Crystal & Symmetry & System & Functional & Remark & Work function [eV] \\
\hline
TiCo3 & - & slab model of the (0001) surface, t ≈ 8 Å, outermost Ti atoms replaced with Ta & DFT-LDA & - & 5.0 \\
Sr2Pt2Al3 & C2/m & (001) surface, 6.5 Å film & HISS & doubtful & 3.4 \\